{"formula": "Pd6NbSc", "sg": "P4/mmm", "xc": "r²SCAN", "cell volume per atom [Å³ per atom]": 15.5}
{"formula": "Ba4Mg2RhCu", "sg": "P-6m2", "case": "neutral Rh-on-Mg antisite (next to 3 Cu), 32-atom cell, from the pure elements", "xc": "GGA-PBEsol", "remark": "doubtful", "E_f [eV]": -0.69}
{"formula": "(100) Pt4Rh3Ru2 surface", "sg": "C2/m", "case": "16.4 Å thick", "xc": "HSE", "remark": "doubtful: it includes the strain energy of another functional's geometry", "specific surface energy [J m-2]": 2.97}
{"formula": "(010) Mo2BaF8 surface", "sg": "Immm", "case": "12.5 Å thick", "xc": "r²SCAN", "remark": "not the ground state", "valence band maximum below the vacuum level [eV]": 5.46}
{"formula": "ScBi2S4Cl", "sg": "C2/m", "xc": "r²SCAN", "lattice parameter a [Å]": 12.50, "b-axis length [Å]": 3.852, "unit-cell parameter c [Å]": 8.976}
{"formula": "(11-20) LaSrTeSe surface", "sg": "R3m", "case": "4.4 Å thick", "xc": "r²SCAN+rVV10", "specific surface energy [J m-2]": 0.83}
{"formula": "(010) ScLaC surface", "sg": "Pmmn", "case": "13.7 Å thick", "xc": "GGA-PBEsol", "DOS near EF (about ±0.2 eV) [states/eV per atom]": 1.016}
{"formula": "V2ZnMgO6", "sg": "Amm2", "xc": "DD-PBE0", "magnetization M [Bohr magnetons per atom]": 0.20}
{"formula": "(11-20) Zn2Au2YMg surface", "sg": "P-3m1", "case": "6.7 Å thick", "xc": "GGA-PBEsol", "DOS near EF (about ±0.2 eV) [states/eV per atom]": 0.637}
{"formula": "ZrPtIn5", "sg": "P4/mmm", "case": "Pb substituting for In (11-fold site), 1 in 20", "xc": "GGA-PBEsol", "DOS near EF (about ±0.4 eV) [states/eV per atom]": 0.470}
{"formula": "(11-20) SnSrTeO6 surface", "sg": "P312", "case": "8.0 Å thick", "xc": "HSE", "valence band maximum below the vacuum level [eV]": 7.88}
{"formula": "(10-10) AlYSi surface", "sg": "P-62m", "case": "6.0 Å thick", "xc": "rMS-RPBEl", "remark": "doubtful: it includes the strain energy of another functional's geometry", "specific surface energy [J m-2]": 1.07}